DFT results

compound; space group; system; functional; remark; surface energy [J/m2]; expt.
AlN2OTa; No. 9; (010) surface plane, t_film = 12.2 Å; DFT-PBE; -; 1.53; -
OsSbS; P21/c; (001) surface, 5.8 Å film; DFT-PBEsol; -; 1.34; -
cubic gallium(III) phosphide; -; (110) surface plane, t_film = 3.8 Å; PBEsol+D3(BJ); -; 0.95; surface energy 1.9 J/m² (zinc-blende, (110) face)
chromium difluoride; No. 14; (010) surface plane, t_film = 9.3 Å; PET-OMat-S (machine-learned potential); -; 0.75; -
CdPbSSe; No. 156; (11-20) surface plane, t_film = 8.1 Å; rVV10; doubtful: it includes the strain energy of another functional's geometry; 0.52; -
S2SeZn3; No. 160; (11-20) surface plane, t_film = 3.9 Å; DFT-PBEsol; -; 0.36; -
AlIn4P5; No. 160; (11-20) surface plane, t_film = 4.1 Å; DFT-PBEsol; doubtful: it includes the strain energy of another functional's geometry; 0.58; -
β-mercuric sulfide; No. 216; (110) surface plane, t_film = 8.3 Å; DFT-PBEsol; -; 0.22; -